Simulation summary

When CO2 adsorbed on dehydrated a-SiO2 with strained, exposed Si sites and a free OH density of 1.4 nm⁻² (coverage 0.69 per nm², intact) is calculated with RPBE-D3//r2SCAN+rVV10 (remark: the same calculation in r2SCAN+rVV10 missed its lab check; one small patch, and a learned potential made the glass; the surface is metastable, as it has a lower form; at best metastable, as a reacted form is lower in r2SCAN+rVV10), the adsorption energy (negative if bound) is -0.27 eV.